Calculated properties

PET-MAD-S 1.6 (machine-learned potential) gives rhombohedral ordered In₀.₈Al₀.₂P₀.₆Sb₀.₄ (#160) a bulk modulus of 56 GPa.